First-principles data

Calculations on Sn(CH<sub>3</sub>)<sub>4</sub> + HBr → Sn(CH<sub>3</sub>)<sub>3</sub>Br + CH<sub>4</sub> (gas-phase protonolysis) with ωB97X-D3(BJ) yield a Sn-Br bond length in the first product (bond formed by the reaction) of 2.49 Å, a Mayer's bond order for the new tin-bromine bond in the first-listed product of 0.92, a q<sub>Hirshfeld</sub>(Sn) in product 1 of 0.51 e, an interatomic distance R(H-C) of the newly created bond in the second product of 1.10 Å and a second-product Mayer bond order for the newly created H–C bond of 1.00.